First-principles data

ωB97M-V/SMD//B3LYP-D4 run on Ga–N bond cleavage in Ga(OH)F(H2O)-NHGa(OH)2(H2O) (a cluster model of GaN) by HF together with H3O⁺ in aqueous solution, microsolvated by 3 additional H2O, c(preassociated etchant) = 1 mol/L, entering ligand first adds to the metal center (remark: this method missed its lab check; the metal has fewer neighbors than in many solids, so may react far more easily than its film; the metal may hold too few waters; ωB97M-V's barriers on metals are below measured ones; forms with a further bridge, which can be much lower, were left out) finished: gas-phase electronic part of the Gibbs energy barrier at 25 °C = 125.6 kJ/mol, continuum solvation part of the Gibbs energy barrier at 25 °C = -54.2 kJ/mol, zero-point part of the Gibbs energy barrier at 25 °C = -0.4 kJ/mol, thermal enthalpy part of the Gibbs energy barrier at 25 °C = -1.4 kJ/mol, entropic (-TΔS) part of the Gibbs energy barrier at 25 °C = 3.6 kJ/mol
ωB97M-V/SMD//B3LYP-D4 run on Ge-Ge bond-breaking attack of HF2⁻(aq) on the GeH2(GeH3)-GeH3 cluster model of germanium, 1 M etchant, +6 explicit H2O, direct reaction, no adduct formed (remark: this method missed its lab check; rough, as its top isn't a saddle; ωB97M-V's barriers for Ge and SiGe are far above those from measured etch rates) finished: gas-phase electronic part of the Gibbs energy barrier at 25 °C = 117.6 kJ/mol, continuum solvation part of the Gibbs energy barrier at 25 °C = -13.9 kJ/mol, zero-point part of the Gibbs energy barrier at 25 °C = -1.3 kJ/mol, thermal enthalpy part of the Gibbs energy barrier at 25 °C = 2.7 kJ/mol, entropic (-TΔS) part of the Gibbs energy barrier at 25 °C = 48.0 kJ/mol
ωB97M-V/SMD//B3LYP-D4 run on the aqueous cleavage of the Si-N bond of SiF3-NHCH3 (a cluster model of SiCN) by water, 3 further explicit waters, in pure water, associative path (remark: this method missed its lab check; ωB97M-V's Si-N barriers are far below those from measured etch rates) finished: gas-phase electronic part of the Gibbs energy barrier at 25 °C = 28.2 kJ/mol, continuum solvation part of the Gibbs energy barrier at 25 °C = 27.2 kJ/mol, zero-point part of the Gibbs energy barrier at 25 °C = -7.9 kJ/mol, thermal enthalpy part of the Gibbs energy barrier at 25 °C = 0.2 kJ/mol, entropic (-TΔS) part of the Gibbs energy barrier at 25 °C = -0.7 kJ/mol
ωB97M-V/SMD//B3LYP-D4 run on oxidation of the Ge-Si linkage of the cluster GeH2(OH)-SiH3, modelling SiGe, by aqueous CH₃COOOH in the presence of HF, 3 extra waters included explicitly, relative to the preassociated etchant at 1 M, multistep oxidation path (remark: this method missed its lab check; ωB97M-V's barriers for Ge and SiGe are far above those from measured etch rates) finished: gas-phase electronic part of the Gibbs energy barrier at 25 °C = 27.6 kJ/mol, continuum solvation part of the Gibbs energy barrier at 25 °C = -1.9 kJ/mol, zero-point part of the Gibbs energy barrier at 25 °C = 4.8 kJ/mol, thermal enthalpy part of the Gibbs energy barrier at 25 °C = -2.9 kJ/mol, entropic (-TΔS) part of the Gibbs energy barrier at 25 °C = 58.9 kJ/mol
ωB97M-V/SMD//B3LYP-D4 run on oxidation of the Ge-Si linkage of the cluster GeH3-SiH3, modelling SiGe, by aqueous CH₃COOOH in the presence of HF, 1 mol dm⁻³ preassociated etchant, 3 further water molecules treated explicitly, oxidation in one elementary step (remark: this method missed its lab check; ωB97M-V's barriers for Ge and SiGe are far above those from measured etch rates) finished: gas-phase electronic part of the Gibbs energy barrier at 25 °C = 114.4 kJ/mol, continuum solvation part of the Gibbs energy barrier at 25 °C = -41.9 kJ/mol, zero-point part of the Gibbs energy barrier at 25 °C = -1.2 kJ/mol, thermal enthalpy part of the Gibbs energy barrier at 25 °C = 0.7 kJ/mol, entropic (-TΔS) part of the Gibbs energy barrier at 25 °C = 48.3 kJ/mol
ωB97M-V/SMD//B3LYP-D4 run on Si-N bond cleavage in Si(NH2)2(OH)-NHSiH3 (silicon nitride cluster model) by the O end of NH2OH in aqueous solution, 3 additional explicit water molecules, 1 M etchant, associative mechanism (remark: this method missed its lab check; a deeper minimum may come first, from which it would be higher; ωB97M-V's Si-N barriers are far below those from measured etch rates) finished: gas-phase electronic part of the Gibbs energy barrier at 25 °C = 88.7 kJ/mol, continuum solvation part of the Gibbs energy barrier at 25 °C = -96.2 kJ/mol, zero-point part of the Gibbs energy barrier at 25 °C = 15.1 kJ/mol, thermal enthalpy part of the Gibbs energy barrier at 25 °C = -0.8 kJ/mol, entropic (-TΔS) part of the Gibbs energy barrier at 25 °C = 53.4 kJ/mol
ωB97M-V/SMD//B3LYP-D4 run on the aqueous cleavage of the Ti-O bond of Ti(OH)3-OTi(OH)3 (a cluster model of TiO2) by two HF, 3 further explicit waters, etchant at 1 mol/L, its parts already together, a path on which the metal first binds the new group (remark: this method missed its lab check; the metal has fewer neighbors than in many solids, so may react far more easily than its film; the metal may hold too few waters; ωB97M-V's barriers on metals are below measured ones; forms with a further bridge, which can be much lower, were left out) finished: gas-phase electronic part of the Gibbs energy barrier at 25 °C = 50.9 kJ/mol, continuum solvation part of the Gibbs energy barrier at 25 °C = -16.6 kJ/mol, zero-point part of the Gibbs energy barrier at 25 °C = 7.7 kJ/mol, thermal enthalpy part of the Gibbs energy barrier at 25 °C = -4.8 kJ/mol, entropic (-TΔS) part of the Gibbs energy barrier at 25 °C = 9.2 kJ/mol
ωB97M-V/SMD//B3LYP-D4 run on Si–Sn oxidation by HO2⁻(aq) in SiGeSn modeled as the SiH2(OH)-SnH3 cluster, 3 extra explicit H2O, [etchant] = 1 M, multistep oxidation pathway (remark: this method missed its lab check) finished: gas-phase electronic part of the Gibbs energy barrier at 25 °C = 10.9 kJ/mol, continuum solvation part of the Gibbs energy barrier at 25 °C = 12.3 kJ/mol, zero-point part of the Gibbs energy barrier at 25 °C = 1.9 kJ/mol, thermal enthalpy part of the Gibbs energy barrier at 25 °C = -4.0 kJ/mol, entropic (-TΔS) part of the Gibbs energy barrier at 25 °C = 10.6 kJ/mol